AuAgCl6 (P312, #149) by DFT (PBEsol) (remark: doubtful: the gap is so narrow that the bands may be crossed or inverted) => computed band gap 0.1 eV
Ga3Sb3Te4Se2 (P-1), on the lattice of Ga3Bi3Te4Se2 by DFT-LDA => computed band gap 0.0 eV
MgSnBr6 (R-3, #148), under biaxial strain of -3% in the (0001) plane by GW (G₀W₀@HSE06) => computed band gap 3.2 eV
BiAs3S2Te4 (R3m, #160), keeping the BiSb3S2Te4 lattice by HSE06+D3(BJ) => computed band gap 0.6 eV
RaPbSO6 (P312) by HSE06 hybrid DFT => computed band gap 2.8 eV
B6AsN5 (P31m, #157) by DFT (PBEsol) => computed band gap 3.4 eV
c-BN, +2.4% [001] uniaxial strain by GLLB-SC => computed band gap 6.3 eV; vs lab value: unstrained BN (cubic, F-43m): band gap = 6.1 eV (single crystal, indirect, absorption onset, reflectance and transmittance)
TaTi2W3 (P4/mmm, #123) by r2SCAN meta-GGA => computed band gap 0.0 eV
BeCN2 (I-42d, #122), pressure: 6 GPa by evGW0@PBEsol => computed band gap 6.9 eV
ordered Ge0.5Si0.5O2 (Cmmm, #65), under biaxial strain of -1% in the (001) plane by r²SCANh => computed band gap 5.1 eV
Ag2CuPSe4 (I-4, #82) by SCAN0 => computed band gap 2.4 eV
ZnAu2Sn (Pm, #6) by HSE12 => computed band gap 0.0 eV
LaMn2Ge2N (Cmmm, #65), (001) biaxial strain, ε_∥ = +2%, ε_⊥ = 0 by HSE06 hybrid DFT => computed band gap 0.0 eV
Ti3Cu2Pd (P4/mmm, #123) by HSE06 hybrid DFT => computed band gap 0.0 eV
spinel ZnGa2O4 (Fd-3m) by DD-r²SCANH => computed band gap 5.4 eV
Ba2Cu (C2/m) by HSEsol+SOC => computed band gap 0.0 eV